[HSE06] AuCu₃Rb₄O₈ in Cm, no. 8: excess enthalpy over a mechanical mixture of Cmcm RbCuO₂ and Cmcm RbAuO₂ = 4.657 meV/atom